Computed values

Mo$_3$WO$_8$F$_8$ in Imm2, no. 44 by HSE06 -> calculated band gap 4.09 eV
CrAsTe in P2$_1$3, no. 198 by MGGAC -> largest spin moment on one atom 3.202 μB
BaVSnF$_6$ in P1, no. 1 by PBEsol+U -> largest spin moment on one atom 2.688 μB
In5Ga3P4As4 in Cm, Ru substituting for Ga (site 2 of 3), 1 in 6 by TM (remark: doubtful: the moment doesn't fit the electron count, so bands are partly filled on this k-mesh) -> net spin moment of the cell 0.778 μB, largest spin moment on one atom 0.377 μB
Au$_2$Zn$_2$Al, slab model of the (010) surface, ca. 14 Å thick, in the ordered crystal's own setting, outermost Au sites occupied by Ni by PBEsol -> calculated band gap 0.00 eV
BaSc2HfO6 in Pmc21, neutral Sc vacancy, 40-atom cell by HSE12 -> calculated widest gap near the Fermi level 2.601 eV, calculated gap between filled and empty levels 2.056 eV, net spin moment of the cell 3 μB, largest spin moment on one atom 0.706 μB
Sr$_2$Ag$_3$Zn$_4$Sn in C222, no. 21, nickel substituting for zinc (site 1 of 3), 1/12 substitution by HISS -> density of states within about 0.4 eV of the Fermi level 0.350 states/eV per atom
GdB$_2$ (gadolinium diboride), slab model of the (11-20) surface, ~8 Å thick, outermost Gd replaced by Y by r2SCAN -> work function 2.97 eV
Mg$_2$GaAl$_3$O$_8$ in R3m, no. 160, neutral vacant magnesium site (6-fold site), pure-element reservoirs, 56-atom supercell by N12 (remark: doubtful: it includes the strain energy of another functional's geometry) -> formation energy 8.67 eV
Sr$_3$CuSn$_3$ in P-1, no. 2, neutral vacant tin site (next to 3 Cu), pure-element reservoirs, 28-atom supercell by HSE06 (remark: doubtful: it includes the strain energy of another functional's geometry) -> formation energy 1.41 eV
In$_7$As$_5$Sb$_2$ in I-4m2, no. 119, tin substituting for indium (site 4 of 4), 1/14 substitution by r2SCAN -> substitution energy 1.12 eV
TlOCl (thallium oxychloride) in Pmmn, no. 59, two-dimensional structure, 1 monolayer by rVV10 -> cleavage energy 0.27 J/m2
Nb$_2$Mn$_2$Ni$_2$AlGa in P-4m2, no. 115 by HSE12 (remark: doubtful: it includes the strain energy of another functional's geometry) -> energy of mixing from NbMnNiAl and NbMnNiGa in the F-43m structure -0.805 meV/atom
(11-20)-oriented InNiO$_3$ surface in R3c, no. 161, 5.2 Å thick layer by HSE06 -> largest spin moment on one atom 0.991 μB
Ti$_6$O in P-31c, no. 163 by PBEsol -> density of states within about 0.4 eV of the Fermi level 0.836 states/eV per atom
(100)-oriented CaCu$_2$GeSe$_4$ surface in I-42m, no. 121, 15.2 Å thick layer by r2SCAN -> electron affinity 3.89 eV